Computed values

An O atom (of a hydroxyl; neighbours Zn at 1.99 Å (which has 4 O), Zn at 2.04 Å (4 O), Zn at 2.07 Å (5 O); H at 0.999 Å; 1.0 Å from the defect) at interstitial H (charge +1; as a hydroxyl; nearest metals Zn at 2.3 Å, Zn at 2.4 Å, Zn at 2.6 Å, Zn at 2.7 Å and Zn at 2.8 Å) in amorphous indium zinc oxide with an atomic In:Zn ratio of 1:5 (broadening of 1 eV, energy axis shifted so the ZnO peak matches experiment) was studied in r²SCAN with half a core hole (remark: such values missed their lab check; a learned potential made the glass; includes a lasting rearrangement of the glass), where its leading-edge position of the O K-edge XAS at σ_abs = 0.25 Mb equals 533.61 eV, its intensity-weighted mean energy of the O K-edge absorption (528–548 eV) equals 540.61 eV, its O K-edge XANES peak energy (peak 1 of 3) equals 536.1 eV, its O K-edge XAS peak position (peak 2 of 3) equals 538.7 eV and its energy position of peak 3 of 3 in the O K-edge absorption spectrum equals 540.8 eV.
An O atom (of a hydroxyl; neighbours Zn at 1.99 Å (which has 4 O), Zn at 2.13 Å (4 O), In at 2.29 Å (6 O); H at 0.989 Å; 0.99 Å from the defect) at interstitial H (charge +1; as a hydroxyl; nearest metals Zn at 2.5 Å, Zn at 2.5 Å, In at 2.7 Å, In at 2.9 Å and Zn at 3.1 Å) in amorphous indium zinc oxide with an atomic In:Zn ratio of 1:2 (broadening of 1 eV, energy axis shifted so the ZnO peak matches experiment) was studied in r²SCAN with half a core hole (remark: such values missed their lab check; a learned potential made the glass; includes a lasting rearrangement of the glass), where its leading-edge position of the O K-edge XAS at σ_abs = 0.25 Mb equals 533.68 eV, its intensity-weighted mean energy of the O K-edge absorption (528–548 eV) equals 539.91 eV, its O K-edge XANES peak energy (peak 1 of 3) equals 535.6 eV, its O K-edge XAS peak position (peak 2 of 3) equals 539.4 eV and its energy position of peak 3 of 3 in the O K-edge absorption spectrum equals 545.5 eV.
Within LAK with a full core hole on r²SCAN geometries, an O atom (neighbours Ga at 1.88 Å (which has 4 O), Ga at 1.95 Å (5 O), Ga at 1.95 Å (4 O); 3.85 Å from the defect) at an O vacancy (charge 0; the missing O was bonded to 2 Ga and 1 Zn; nearest metals Ga at 1.5 Å, Ga at 1.6 Å, Zn at 2.7 Å, Ga at 3.0 Å and Ga at 3.5 Å) in a-InGaZnO (In:Ga:Zn = 1:4:1) (broadening of 1 eV, energy axis shifted so the ZnO peak matches experiment) (remark: such values missed their lab check; a learned potential made the glass) is found to have a leading-edge position of the O K-edge XAS at σ_abs = 0.25 Mb of 532.78 eV, an intensity-weighted mean energy of the O K-edge absorption (528–548 eV) of 538.34 eV, an O K-edge XANES peak energy (peak 1 of 2) of 534.2 eV and an O K-edge XAS peak position (peak 2 of 2) of 535.9 eV.
Within r²SCAN with a full core hole, the O atom (of those within 4 Å) whose 1s level changes most at an O vacancy (charge +2) in underdense amorphous InGaZnO4 of density 5.53 g/cm³ (remark: such values missed their lab check; a learned potential made the glass; some sites include a lasting rearrangement of the glass) is found to have an onset energy E_onset of the O K absorption edge at 0.25 Mb (average of the 3 sites with a first coordination shell of 2 In, 1 Ga and 1 Zn, 1 eV broadening, calibrated against the measured ZnO peak) of 531.49 eV, an onset energy E_onset of the O K absorption edge at 0.25 Mb (average of the 4 sites with a first coordination shell of 1 In, 1 Ga and 1 Zn, 1 eV broadening, calibrated against the measured ZnO peak) of 531.72 eV, an onset energy E_onset of the O K absorption edge at 0.25 Mb (average of the 4 sites with a first coordination shell of 1 In, 1 Ga and 2 Zn, 1 eV broadening, calibrated against the measured ZnO peak) of 532.00 eV, a center of gravity of the O K-edge absorption from 528 to 548 eV (mean of 33 sites, 1 eV broadening, energy scale calibrated to the measured ZnO peak) of 538.38 eV, a centroid energy Ec of the O K-edge X-ray absorption spectrum (integration window 528–548 eV, 1 eV broadening, measured ZnO peak as energy calibrant, smallest value for 33 sites) of 537.81 eV and a spectral centre of mass of the O K-edge absorption (528 to 548 eV, 1 eV smearing, calibrated using the measured peak of ZnO, maximum among 33 sites) of 539.15 eV.
Within r²SCAN with a full core hole, an O atom (neighbours Ga at 1.83 Å (which has 4 O), Zn at 2.03 Å (4 O), In at 2.10 Å (6 O)) in a-InGaZnO (In:Ga:Zn = 1:3:6) (pristine, quenched model 7, 1 eV broadening, energies calibrated against the measured ZnO peak) (remark: such values missed their lab check; a learned potential made the glass) is found to have a leading-edge position of the O K-edge XAS at σ_abs = 0.25 Mb of 532.13 eV, an intensity-weighted mean energy of the O K-edge absorption (528–548 eV) of 538.32 eV, an O K-edge XANES peak energy (peak 1 of 3) of 534.4 eV, an O K-edge XAS peak position (peak 2 of 3) of 537.8 eV and an energy position of peak 3 of 3 in the O K-edge absorption spectrum of 545.4 eV.
An O atom (neighbours Ga at 1.79 Å (which has 4 O), Zn at 1.96 Å (4 O), Zn at 1.99 Å (4 O), Zn at 2.38 Å (5 O)) in amorphous gallium zinc oxide with an atomic Ga:Zn ratio of 5:1 (pristine, quenched model 6, 1 eV broadening, energies calibrated against the measured ZnO peak) was studied in r²SCAN with a full core hole (remark: such values missed their lab check; a learned potential made the glass), where its leading-edge position of the O K-edge XAS at σ_abs = 0.25 Mb equals 532.16 eV, its intensity-weighted mean energy of the O K-edge absorption (528–548 eV) equals 538.52 eV and its O K-edge XAS peak position (only peak) equals 535.1 eV.
An O atom (neighbours In at 2.07 Å (which has 5 O), In at 2.08 Å (5 O), In at 2.17 Å (6 O); 2.62 Å from the defect) at an O vacancy (charge 0; the missing O was bonded to 3 In and 1 Zn; nearest metals In at 2.1 Å, In at 2.1 Å, Zn at 2.6 Å, In at 2.9 Å and Zn at 3.7 Å) in a-InGaZnO (In:Ga:Zn = 10:1:1) (broadening of 1 eV, energy axis shifted so the ZnO peak matches experiment) was studied in r²SCAN with a full core hole (remark: such values missed their lab check; a learned potential made the glass), where its leading-edge position of the O K-edge XAS at σ_abs = 0.25 Mb equals 531.11 eV, its intensity-weighted mean energy of the O K-edge absorption (528–548 eV) equals 538.17 eV, its O K-edge XANES peak energy (peak 1 of 2) equals 533.0 eV and its O K-edge XAS peak position (peak 2 of 2) equals 538.4 eV.
Within r²SCAN with a full core hole, an O atom (neighbours Ga at 1.85 Å (which has 4 O), Ga at 1.85 Å (4 O), Zn at 2.02 Å (4 O)) in amorphous Ga-Zn oxide (Ga:Zn = 2:1) (defect-free, quenched sample 4, 1 eV broadening, energy scale calibrated to ZnO's measured peak) (remark: such values missed their lab check; a learned potential made the glass) is found to have a leading-edge position of the O K-edge XAS at σ_abs = 0.25 Mb of 532.31 eV, an intensity-weighted mean energy of the O K-edge absorption (528–548 eV) of 538.80 eV, an O K-edge XANES peak energy (peak 1 of 3) of 534.2 eV, an O K-edge XAS peak position (peak 2 of 3) of 538.7 eV and an energy position of peak 3 of 3 in the O K-edge absorption spectrum of 546.2 eV.
Within r²SCAN with a full core hole, an O atom (of a hydroxyl; neighbours In at 2.23 Å (which has 6 O), In at 2.30 Å (6 O), In at 2.48 Å (6 O); H at 0.974 Å; 0.97 Å from the defect) at interstitial H (charge +1; as a hydroxyl; nearest metals In at 2.6 Å, Zn at 2.7 Å, In at 2.8 Å, In at 2.8 Å and Ga at 2.9 Å) in a-InGaZnO (In:Ga:Zn = 5:1:6) (broadening of 1 eV, energy axis shifted so the ZnO peak matches experiment) (remark: such values missed their lab check; a learned potential made the glass) is found to have a leading-edge position of the O K-edge XAS at σ_abs = 0.25 Mb of 533.35 eV, an intensity-weighted mean energy of the O K-edge absorption (528–548 eV) of 538.99 eV, an O K-edge XANES peak energy (peak 1 of 3) of 535.5 eV, an O K-edge XAS peak position (peak 2 of 3) of 538.6 eV and an energy position of peak 3 of 3 in the O K-edge absorption spectrum of 546.5 eV.
Within r²SCAN with half a core hole, an O atom (of a hydroxyl; neighbours Ga at 1.90 Å (which has 4 O), In at 2.27 Å (6 O), In at 2.35 Å (6 O); H at 0.972 Å; 0.97 Å from the defect) at interstitial H (charge +1; as a hydroxyl; nearest metals Ga at 2.3 Å, In at 2.6 Å, Ga at 2.7 Å, In at 2.9 Å and In at 2.9 Å) in amorphous In-Ga oxide (In:Ga = 1:5) (1 eV broadening, energy scale calibrated to ZnO's measured peak) (remark: such values missed their lab check; a learned potential made the glass) is found to have a leading-edge position of the O K-edge XAS at σ_abs = 0.25 Mb of 534.22 eV, an intensity-weighted mean energy of the O K-edge absorption (528–548 eV) of 540.35 eV, an O K-edge XANES peak energy (peak 1 of 4) of 537.7 eV, an O K-edge XAS peak position (peak 2 of 4) of 539.5 eV, an energy position of peak 3 of 4 in the O K-edge absorption spectrum of 541.5 eV and an O K-edge XAS peak position (4th of 4 peaks) of 545.9 eV.
An O atom (neighbours Ga at 1.88 Å (which has 5 O), Ga at 1.92 Å (5 O), In at 2.06 Å (5 O)) in amorphous indium gallium oxide with an atomic In:Ga ratio of 1:2 (pristine, quenched model 8, 1 eV broadening, energies calibrated against the measured ZnO peak) was studied in LAK with a full core hole on r²SCAN geometries (remark: such values missed their lab check; a learned potential made the glass), where its leading-edge position of the O K-edge XAS at σ_abs = 0.25 Mb equals 532.32 eV, its intensity-weighted mean energy of the O K-edge absorption (528–548 eV) equals 539.08 eV, its O K-edge XANES peak energy (peak 1 of 3) equals 534.5 eV, its O K-edge XAS peak position (peak 2 of 3) equals 537.0 eV and its energy position of peak 3 of 3 in the O K-edge absorption spectrum equals 540.5 eV.
Within LAK with a full core hole on r²SCAN geometries, an O atom (neighbours Ga at 1.85 Å (which has 4 O), Ga at 1.86 Å (4 O), In at 2.13 Å (5 O); 3.92 Å from the defect) at an O vacancy (charge 0; the missing O was bonded to 1 In and 3 Ga; nearest metals In at 1.8 Å, Ga at 2.0 Å, Ga at 2.3 Å, Ga at 2.3 Å and Zn at 3.5 Å) in amorphous In-Ga-Zn oxide (In:Ga:Zn = 2:3:1) (1 eV broadening, energy scale calibrated to ZnO's measured peak) (remark: such values missed their lab check; a learned potential made the glass) is found to have a leading-edge position of the O K-edge XAS at σ_abs = 0.25 Mb of 532.67 eV, an intensity-weighted mean energy of the O K-edge absorption (528–548 eV) of 538.42 eV, an O K-edge XANES peak energy (peak 1 of 2) of 534.4 eV and an O K-edge XAS peak position (peak 2 of 2) of 536.6 eV.